Relaxed structures from a DFT study of AlCl2 adsorbed on Rh(100)

They can include metastable forms and reference structures, such as a clean host or a free molecule. Learned potentials proposed many of the starting structures, and made any amorphous part.

A slab (AlCl2Rh80), relaxed in rev-vdW-DF2 with the first 48 atoms held:
83
Lattice="10.7803 0 0 0 10.7803 0 0 0 25" pbc="T T F"
Rh 0 0 6
Rh 2.695 0 6
Rh 5.39 0 6
Rh 8.085 0 6
Rh 0 2.695 6
Rh 2.695 2.695 6
Rh 5.39 2.695 6
Rh 8.085 2.695 6
Rh 0 5.39 6
Rh 2.695 5.39 6
Rh 5.39 5.39 6
Rh 8.085 5.39 6
Rh 0 8.085 6
Rh 2.695 8.085 6
Rh 5.39 8.085 6
Rh 8.085 8.085 6
Rh 1.347 1.347 7.906
Rh 4.043 1.347 7.906
Rh 6.738 1.347 7.906
Rh 9.433 1.347 7.906
Rh 1.347 4.043 7.906
Rh 4.043 4.043 7.906
Rh 6.738 4.043 7.906
Rh 9.433 4.043 7.906
Rh 1.347 6.738 7.906
Rh 4.043 6.738 7.906
Rh 6.738 6.738 7.906
Rh 9.433 6.738 7.906
Rh 1.347 9.433 7.906
Rh 4.043 9.433 7.906
Rh 6.738 9.433 7.906
Rh 9.433 9.433 7.906
Rh 0 0 9.811
Rh 2.695 0 9.811
Rh 5.39 0 9.811
Rh 8.085 0 9.811
Rh 0 2.695 9.811
Rh 2.695 2.695 9.811
Rh 5.39 2.695 9.811
Rh 8.085 2.695 9.811
Rh 0 5.39 9.811
Rh 2.695 5.39 9.811
Rh 5.39 5.39 9.811
Rh 8.085 5.39 9.811
Rh 0 8.085 9.811
Rh 2.695 8.085 9.811
Rh 5.39 8.085 9.811
Rh 8.085 8.085 9.811
Rh 1.352 1.348 11.726
Rh 4.048 1.348 11.735
Rh 6.737 1.348 11.732
Rh 9.434 1.348 11.726
Rh 1.349 4.043 11.73
Rh 4.036 4.029 11.72
Rh 9.433 4.046 11.733
Rh 6.756 4.053 11.747
Rh 1.35 6.738 11.732
Rh 4.038 6.738 11.73
Rh 6.745 6.738 11.747
Rh 1.349 9.433 11.73
Rh 4.036 9.446 11.719
Rh 6.756 9.423 11.747
Rh 9.433 9.429 11.733
Rh 9.434 6.738 11.752
Rh 0.025 5.379 13.548
Rh 0.025 8.096 13.548
Rh 0.002 0.005 13.555
Rh 2.696 0.002 13.555
Rh 5.387 0.001 13.558
Rh 8.091 0.023 13.556
Rh 0.002 2.69 13.555
Rh 2.696 2.693 13.555
Rh 5.387 2.694 13.558
Rh 8.091 2.672 13.556
Rh 8.078 5.325 13.635
Rh 2.699 5.385 13.556
Rh 5.377 5.382 13.554
Rh 2.699 8.091 13.556
Rh 5.377 8.094 13.553
Rh 8.078 8.15 13.635
Al 6.116 6.739 15.465
Cl 8.448 6.738 15.666
Cl 5.438 6.732 17.463

A slab (AlCl2Rh80), relaxed in rev-vdW-DF2 with the first 48 atoms held:
83
Lattice="10.7803 0 0 0 10.7803 0 0 0 25" pbc="T T F"
Rh 0 0 6
Rh 2.695 0 6
Rh 5.39 0 6
Rh 8.085 0 6
Rh 0 2.695 6
Rh 2.695 2.695 6
Rh 5.39 2.695 6
Rh 8.085 2.695 6
Rh 0 5.39 6
Rh 2.695 5.39 6
Rh 5.39 5.39 6
Rh 8.085 5.39 6
Rh 0 8.085 6
Rh 2.695 8.085 6
Rh 5.39 8.085 6
Rh 8.085 8.085 6
Rh 1.347 1.347 7.906
Rh 4.043 1.347 7.906
Rh 6.738 1.347 7.906
Rh 9.433 1.347 7.906
Rh 1.347 4.043 7.906
Rh 4.043 4.043 7.906
Rh 6.738 4.043 7.906
Rh 9.433 4.043 7.906
Rh 1.347 6.738 7.906
Rh 4.043 6.738 7.906
Rh 6.738 6.738 7.906
Rh 9.433 6.738 7.906
Rh 1.347 9.433 7.906
Rh 4.043 9.433 7.906
Rh 6.738 9.433 7.906
Rh 9.433 9.433 7.906
Rh 0 0 9.811
Rh 2.695 0 9.811
Rh 5.39 0 9.811
Rh 8.085 0 9.811
Rh 0 2.695 9.811
Rh 2.695 2.695 9.811
Rh 5.39 2.695 9.811
Rh 8.085 2.695 9.811
Rh 0 5.39 9.811
Rh 2.695 5.39 9.811
Rh 5.39 5.39 9.811
Rh 8.085 5.39 9.811
Rh 0 8.085 9.811
Rh 2.695 8.085 9.811
Rh 5.39 8.085 9.811
Rh 8.085 8.085 9.811
Rh 4.042 1.346 11.733
Rh 9.425 1.342 11.747
Rh 1.352 1.356 11.723
Rh 6.734 1.351 11.732
Rh 1.345 4.044 11.734
Rh 4.04 4.045 11.727
Rh 6.739 4.043 11.733
Rh 9.433 4.039 11.737
Rh 1.356 6.729 11.724
Rh 4.042 6.741 11.734
Rh 6.729 6.733 11.724
Rh 9.432 6.737 11.733
Rh 1.348 9.433 11.733
Rh 4.047 9.433 11.737
Rh 6.743 9.441 11.748
Rh 9.427 9.438 11.742
Rh 2.687 0.004 13.555
Rh 5.369 0.005 13.554
Rh 0.005 2.689 13.559
Rh 2.693 2.694 13.555
Rh 5.384 2.701 13.553
Rh 8.081 2.716 13.554
Rh 0.003 5.385 13.556
Rh 2.695 5.391 13.556
Rh 5.391 5.392 13.555
Rh 8.081 5.398 13.555
Rh 0.007 8.079 13.559
Rh 2.7 8.082 13.556
Rh 5.397 8.08 13.559
Rh 8.096 8.08 13.573
Rh 0.005 10.769 13.573
Rh 8.07 0.015 13.652
Al 9.504 9.362 15.364
Cl 7.952 0.149 16.054
Cl 10.294 8.565 17.166

A slab (AlCl2Rh80), relaxed in rev-vdW-DF2 with the first 48 atoms held:
83
Lattice="10.7803 0 0 0 10.7803 0 0 0 25" pbc="T T F"
Rh 0 0 6
Rh 2.695 0 6
Rh 5.39 0 6
Rh 8.085 0 6
Rh 0 2.695 6
Rh 2.695 2.695 6
Rh 5.39 2.695 6
Rh 8.085 2.695 6
Rh 0 5.39 6
Rh 2.695 5.39 6
Rh 5.39 5.39 6
Rh 8.085 5.39 6
Rh 0 8.085 6
Rh 2.695 8.085 6
Rh 5.39 8.085 6
Rh 8.085 8.085 6
Rh 1.347 1.347 7.906
Rh 4.043 1.347 7.906
Rh 6.738 1.347 7.906
Rh 9.433 1.347 7.906
Rh 1.347 4.043 7.906
Rh 4.043 4.043 7.906
Rh 6.738 4.043 7.906
Rh 9.433 4.043 7.906
Rh 1.347 6.738 7.906
Rh 4.043 6.738 7.906
Rh 6.738 6.738 7.906
Rh 9.433 6.738 7.906
Rh 1.347 9.433 7.906
Rh 4.043 9.433 7.906
Rh 6.738 9.433 7.906
Rh 9.433 9.433 7.906
Rh 0 0 9.811
Rh 2.695 0 9.811
Rh 5.39 0 9.811
Rh 8.085 0 9.811
Rh 0 2.695 9.811
Rh 2.695 2.695 9.811
Rh 5.39 2.695 9.811
Rh 8.085 2.695 9.811
Rh 0 5.39 9.811
Rh 2.695 5.39 9.811
Rh 5.39 5.39 9.811
Rh 8.085 5.39 9.811
Rh 0 8.085 9.811
Rh 2.695 8.085 9.811
Rh 5.39 8.085 9.811
Rh 8.085 8.085 9.811
Rh 9.42 1.337 11.743
Rh 1.334 1.363 11.713
Rh 6.741 1.357 11.724
Rh 1.351 4.043 11.73
Rh 4.041 4.043 11.735
Rh 6.733 4.043 11.727
Rh 9.434 4.043 11.723
Rh 1.334 6.722 11.713
Rh 6.741 6.728 11.724
Rh 9.42 6.748 11.743
Rh 1.341 9.433 11.723
Rh 4.038 9.433 11.742
Rh 9.437 9.433 11.728
Rh 4.058 1.336 11.755
Rh 4.058 6.749 11.755
Rh 6.729 9.433 11.751
Rh 0.012 0.009 13.551
Rh 2.654 0.017 13.557
Rh 5.352 0.025 13.632
Rh 8.129 0.048 13.587
Rh 0.002 2.699 13.555
Rh 2.687 2.699 13.556
Rh 5.394 2.712 13.561
Rh 8.087 2.714 13.553
Rh 0.002 5.386 13.555
Rh 2.687 5.386 13.556
Rh 5.394 5.373 13.561
Rh 8.087 5.371 13.553
Rh 8.129 8.037 13.587
Rh 0.012 8.076 13.551
Rh 2.654 8.069 13.557
Rh 5.352 8.06 13.632
Cl 7.026 9.433 15.231
Al 3.82 9.433 15.254
Cl 3.985 9.433 17.355

A slab (AlCl2Rh80), relaxed in rev-vdW-DF2 with the first 48 atoms held:
83
Lattice="10.7803 0 0 0 10.7803 0 0 0 25" pbc="T T F"
Rh 0 0 6
Rh 2.695 0 6
Rh 5.39 0 6
Rh 8.085 0 6
Rh 0 2.695 6
Rh 2.695 2.695 6
Rh 5.39 2.695 6
Rh 8.085 2.695 6
Rh 0 5.39 6
Rh 2.695 5.39 6
Rh 5.39 5.39 6
Rh 8.085 5.39 6
Rh 0 8.085 6
Rh 2.695 8.085 6
Rh 5.39 8.085 6
Rh 8.085 8.085 6
Rh 1.347 1.347 7.906
Rh 4.043 1.347 7.906
Rh 6.738 1.347 7.906
Rh 9.433 1.347 7.906
Rh 1.347 4.043 7.906
Rh 4.043 4.043 7.906
Rh 6.738 4.043 7.906
Rh 9.433 4.043 7.906
Rh 1.347 6.738 7.906
Rh 4.043 6.738 7.906
Rh 6.738 6.738 7.906
Rh 9.433 6.738 7.906
Rh 1.347 9.433 7.906
Rh 4.043 9.433 7.906
Rh 6.738 9.433 7.906
Rh 9.433 9.433 7.906
Rh 0 0 9.811
Rh 2.695 0 9.811
Rh 5.39 0 9.811
Rh 8.085 0 9.811
Rh 0 2.695 9.811
Rh 2.695 2.695 9.811
Rh 5.39 2.695 9.811
Rh 8.085 2.695 9.811
Rh 0 5.39 9.811
Rh 2.695 5.39 9.811
Rh 5.39 5.39 9.811
Rh 8.085 5.39 9.811
Rh 0 8.085 9.811
Rh 2.695 8.085 9.811
Rh 5.39 8.085 9.811
Rh 8.085 8.085 9.811
Rh 4.043 1.348 11.727
Rh 9.433 1.347 11.73
Rh 1.358 1.356 11.717
Rh 6.728 1.356 11.717
Rh 1.345 4.04 11.729
Rh 4.043 4.038 11.722
Rh 6.74 4.04 11.729
Rh 9.433 4.054 11.731
Rh 1.348 6.732 11.72
Rh 4.043 6.735 11.721
Rh 6.737 6.732 11.72
Rh 1.341 9.43 11.746
Rh 4.043 9.435 11.728
Rh 6.744 9.43 11.746
Rh 9.433 6.762 11.771
Rh 9.433 9.421 11.772
Rh 2.719 8.079 13.542
Rh 5.366 8.078 13.542
Rh 0.009 0.034 13.573
Rh 2.699 0.007 13.554
Rh 5.386 0.007 13.554
Rh 8.077 0.034 13.573
Rh 0.006 2.699 13.551
Rh 2.697 2.695 13.553
Rh 5.389 2.695 13.553
Rh 8.08 2.699 13.551
Rh 0.008 5.371 13.553
Rh 2.699 5.385 13.55
Rh 5.387 5.385 13.55
Rh 8.078 5.371 13.553
Rh 0.065 8.039 13.669
Rh 8.021 8.039 13.668
Al 9.434 9.492 15.229
Cl 0.366 8.331 16.134
Cl 7.719 8.333 16.134
